Calculated properties

- MoO2F2 on the (110) surface of molybdenum: detailed balance with unit sticking on r2SCAN+rVV10//rev-vdW-DF2 (remark: the same calculation in rev-vdW-DF2 missed its lab check on binding energies) log10 of the desorption rate constant in s⁻¹ (200 °C) -30.0, log10 of the desorption rate constant in s⁻¹ (300 °C) -21.7, log10 of the desorption rate constant in s⁻¹ (400 °C) -15.9
- Ru(chd)(CO)3 adsorbed on Ru(10-15), chd: 1,3-cyclohexadiene: detailed balance with unit sticking on RPBE//rev-vdW-DF2 (remark: the same calculation in rev-vdW-DF2 missed its lab check on binding energies; some starts fell apart, so it may be short-lived) log10 of the desorption rate constant in s⁻¹ (200 °C) 6.5, log10 of the desorption rate constant in s⁻¹ (300 °C) 9.0, log10 of the desorption rate constant in s⁻¹ (400 °C) 10.7
- C2H2 adsorbed on the Si-terminated C54 TiSi2(111) surface: detailed balance with unit sticking on r2SCAN+rVV10//rev-vdW-DF2 (remark: the same calculation in rev-vdW-DF2 missed its lab check on binding energies) log10 of the desorption rate constant in s⁻¹ (200 °C) -9.9, log10 of the desorption rate constant in s⁻¹ (300 °C) -5.1, log10 of the desorption rate constant in s⁻¹ (400 °C) -1.9
- SiCl4/NiSi(111) with mixed Ni/Si termination: detailed balance with unit sticking on optB88-vdW//rev-vdW-DF2 (remark: the same calculation in rev-vdW-DF2 missed its lab check on binding energies) log10 of the desorption rate constant in s⁻¹ (200 °C) 10.8, log10 of the desorption rate constant in s⁻¹ (300 °C) 11.5, log10 of the desorption rate constant in s⁻¹ (400 °C) 12.0
- C2H6/MoSi2(10-11) (hexagonal phase, Si termination): detailed balance with unit sticking on r2SCAN+rVV10//rev-vdW-DF2 (remark: the same calculation in rev-vdW-DF2 missed its lab check on binding energies) log10 of the desorption rate constant in s⁻¹ (200 °C) 11.6, log10 of the desorption rate constant in s⁻¹ (300 °C) 11.9, log10 of the desorption rate constant in s⁻¹ (400 °C) 12.1
- Al(CH3)F2 adsorbed on W(110): detailed balance with unit sticking on rev-vdW-DF2 (remark: this method missed its lab check on binding energies; some starts fell apart, so it may be short-lived) log10 of the desorption rate constant in s⁻¹ (200 °C) -1.7, log10 of the desorption rate constant in s⁻¹ (300 °C) 1.6, log10 of the desorption rate constant in s⁻¹ (400 °C) 3.8
- AlI on the (111) surface of copper: detailed balance with unit sticking on r2SCAN+rVV10//rev-vdW-DF2 (remark: the same calculation in rev-vdW-DF2 missed its lab check on binding energies) log10 of the desorption rate constant in s⁻¹ (200 °C) -12.2, log10 of the desorption rate constant in s⁻¹ (300 °C) -7.3, log10 of the desorption rate constant in s⁻¹ (400 °C) -3.9